With r2SCAN+rVV10, we obtain for Y₂AgSe in R-3m, #166 a reflectance at 450 nm of 34 %, a reflectance at 550 nm of 32 %, a reflectance at 633 nm of 32 % and a reflectance at 650 nm of 34 %.

Calculations on Y₄PtTeS₂ in P2/m, #10 with r²SCAN yield a reflectance at 450 nm of 27 %, a reflectance at 550 nm of 26 %, a reflectance at 633 nm of 32 % and a reflectance at 650 nm of 33 %.

Calculations on Ba2Pd4AgSn3 in P-4m2 with r²SCAN yield a reflectance at 450 nm of 38 %, a reflectance at 550 nm of 49 %, a reflectance at 633 nm of 61 % and a reflectance at 650 nm of 62 %.

With r²SCAN, we obtain for Au5InTe in P4/mmm a reflectance at 450 nm of 60 %, a reflectance at 550 nm of 66 %, a reflectance at 633 nm of 72 % and a reflectance at 650 nm of 72 %.

Calculations on Sc₂AgGa in Fm-3m, #225 with r²SCAN yield a reflectance at 450 nm of 41 %, a reflectance at 550 nm of 46 %, a reflectance at 633 nm of 47 % and a reflectance at 650 nm of 47 %.

With r²SCAN, we obtain for La₂RhGe₂ in C2/m, #12 a reflectance at 450 nm of 47 %, a reflectance at 550 nm of 48 %, a reflectance at 633 nm of 45 % and a reflectance at 650 nm of 46 %.

Calculations on Sn₃Te in P4/mmm, #123 with r2SCAN+rVV10 yield a reflectance at 450 nm of 80 %, a reflectance at 550 nm of 79 %, a reflectance at 633 nm of 78 % and a reflectance at 650 nm of 76 %.

With r²SCAN, we obtain for Y₃NiCu₃ in C2/m, #12 a reflectance at 450 nm of 51 %, a reflectance at 550 nm of 58 %, a reflectance at 633 nm of 62 % and a reflectance at 650 nm of 62 %.